Calculated properties

| Crystal | Space group | System | Method | Remark | Result |
|---|---|---|---|---|---|
| TiMnPdCd | Pmmm | -1.5% equibiaxial strain in (010) | PET-OMat-S (machine-learned potential) | doubtful: it relaxed to a cell whose proportions differ from the given one's by over 8% | strain energy 3.811 meV atom⁻¹; mean in-plane stress (negative in compression) -2.686 GPa |
| ZnTe (zinc telluride) | P63mc | -1% equibiaxial strain in (0001) | PBEsol | - | strain energy 2.252 meV atom⁻¹; mean in-plane stress (negative in compression) -1.110 GPa |
| NbVN2 | Pmm2 | +1.5% uniaxial strain along [010] | SevenNet-0 (machine-learned potential) | - | strain energy 2.422 meV atom⁻¹; applied uniaxial stress (σ > 0 for tension) 5.160 GPa |
| Ge4SeTe3 | Cm | strained +5.4% in shear between [010] and [001] | PET-MAD-S 1.6 (machine-learned potential) | - | strain energy 11.54 meV atom⁻¹; shear stress component 2.504 GPa |
| CHN5O3 | Cc | -0.8% uniaxial strain along [001] | r²SCAN+D3(BJ) | - | strain energy 0.037 meV atom⁻¹; applied uniaxial stress (σ > 0 for tension) -0.127 GPa |
| scheelite-type calcium molybdate | - | strained +4.5% in shear between [110] and [001] | PBEsol | - | strain energy 2.671 meV atom⁻¹; shear stress component 1.476 GPa |
| CoCu6Al7 | P2/m | +1.5% (001) biaxial strain, out-of-plane dimension fixed | PBEsol | - | strain energy 5.451 meV atom⁻¹; mean in-plane stress (negative in compression) 4.396 GPa |
| ZrNbFe2P2 | Pmn21 | strained +4.5% in shear between [001] and [010] | PBEsol | - | strain energy 12.51 meV atom⁻¹; shear stress component 6.802 GPa |
| FePd2Se2 | Ibam | -2.4% strain applied along the [010] axis | r2SCAN | doubtful | strain energy 1.893 meV atom⁻¹; applied uniaxial stress (σ > 0 for tension) -1.502 GPa |
| Ba2ZrS2Te2 | I4/mmm | -1.5% strain applied along the [001] axis | r2SCAN | - | strain energy 1.839 meV atom⁻¹; applied uniaxial stress (σ > 0 for tension) -1.181 GPa |
| SrAg2SnS3Se | P1 | -0.75% strain applied along the [010] axis | r2SCAN | - | strain energy 0.188 meV atom⁻¹; applied uniaxial stress (σ > 0 for tension) -0.278 GPa |
| Y4CoNi3Sn2 | Cm | -1.5% (010) biaxial strain, out-of-plane dimension fixed | PET-MAD-S 1.6 (machine-learned potential) | - | strain energy 5.555 meV atom⁻¹; mean in-plane stress (negative in compression) -3.017 GPa |
| C4H5NO4Se | P-1 | +2.4% strain applied along the [010] axis | MACE-MPA-0+D3(BJ) (machine-learned potential) | doubtful: a label or description may not fit the structure that was computed | strain energy 0.272 meV atom⁻¹; applied uniaxial stress (σ > 0 for tension) 0.197 GPa |
| WZ indium(III) arsenide | - | strained +4.5% in shear between [0001] and [1-100] | PBEsol | - | strain energy 3.667 meV atom⁻¹; shear stress component 0.935 GPa |
| 8H-zinc sulphide | - | -2.4% equibiaxial strain in (11-20) | Stillinger-Weber (force field) | - | strain energy 8.128 meV atom⁻¹; mean in-plane stress (negative in compression) -3.039 GPa |
| β-mercuric sulfide | - | -0.75% equibiaxial strain in (001) | MS1 | - | strain energy 0.425 meV atom⁻¹; mean in-plane stress (negative in compression) -0.318 GPa |
| NiPtBi3 | P21/m | +1.5% uniaxial strain along [001], other dimensions held | PET-OMAD-S (machine-learned potential) | - | strain energy 1.547 meV atom⁻¹; applied uniaxial stress (σ > 0 for tension) 1.414 GPa |
| TiSn3S7Te | P3m1 | +1.2% strain applied along the [11-20] axis | r²SCAN+rVV10 | - | strain energy 0.897 meV atom⁻¹; applied uniaxial stress (σ > 0 for tension) 1.178 GPa |
| Pt5InGe | P4/mmm | +1.5% equibiaxial strain in (001) | MACE-MPA-0 (machine-learned potential) | - | strain energy 4.835 meV atom⁻¹; mean in-plane stress (negative in compression) 2.990 GPa |
| TaRu8 | I4/mmm | +1% strain applied along the [001] axis | GFN1-xTB (tight binding) | - | strain energy 1.533 meV atom⁻¹; applied uniaxial stress (σ > 0 for tension) 2.625 GPa |
| CaRu2S5O | Cm | +1% strain applied along the [100] axis | CHGNet 0.3.0 (machine-learned potential) | - | strain energy 0.328 meV atom⁻¹; applied uniaxial stress (σ > 0 for tension) 0.569 GPa |
| Co4RhNiAl6 | Imm2 | +1% strain applied along the [001] axis | PET-OMat-S (machine-learned potential) | - | strain energy 0.836 meV atom⁻¹; applied uniaxial stress (σ > 0 for tension) 2.235 GPa |
| Ba2ZnF6 | I4/mmm | -2% equibiaxial strain in (110) | PBEsol | - | strain energy 3.763 meV atom⁻¹; mean in-plane stress (negative in compression) -1.739 GPa |
| palmierite-type Ba3Nb2O8 | - | +0.5% equibiaxial strain in (0001) | PET-OMat-S+D3(BJ) (machine-learned potential) | - | strain energy 0.257 meV atom⁻¹; mean in-plane stress (negative in compression) 0.454 GPa |